Computed values

With r2SCAN+rVV10, we obtain for Ag3Au3Ge10P12 (R3m) an energy of formation of -0.06 eV/atom.
Calculations on BeTaB (#12) with DFT (r2SCAN) yield an energy of formation of -0.70 eV/atom.
With DFT (r2SCAN), we obtain for ScLiSi (#62) an energy of formation of -0.59 eV/atom.
With DFT (r2SCAN), we obtain for SrAl2O(BO3)2 (R32) an energy of formation of -3.06 eV/atom.
With DFT (r2SCAN), we obtain for AuZnCuSiTe4 (#82) an energy of formation of -0.20 eV/atom.
Calculations on NaGeTe2 (#13) with r2SCAN+rVV10 yield an energy of formation of -0.49 eV/atom.
Calculations on Cu2K4O3 (#2) with r2SCAN+U yield an energy of formation of -1.18 eV/atom.
With DFT (r2SCAN), we obtain for AlGe2 (#51) an energy of formation of 0.04 eV/atom.
Calculations on Zn2HgK2GeTe6 (#15) with DFT (r2SCAN) yield an energy of formation of -0.60 eV/atom.
Calculations on Nb6MgO16 (#6) with DFT (r2SCAN) yield an energy of formation of -2.88 eV/atom.
Calculations on HfPbCl6 (#5) with r2SCAN+rVV10 yield an energy of formation of -1.89 eV/atom.
Calculations on SnAlAuTe4 (#74) with HSE06+D3 yield an energy of formation of -0.21 eV/atom.
Calculations on Li2Ca(O2)2 (C2/m) with r2SCAN+rVV10 yield an energy of formation of -1.80 eV/atom.
With hybrid DFT (HSE06), we obtain for SnGa3NaP4 (#156) an energy of formation of -0.44 eV/atom.
With vdW-DF3-opt2, we obtain for Pt3TeSe3 (#160) an energy of formation of -0.33 eV/atom.
With r2SCANh, we obtain for Cs7Li4TlTa4O16 (P1) an energy of formation of -2.45 eV/atom.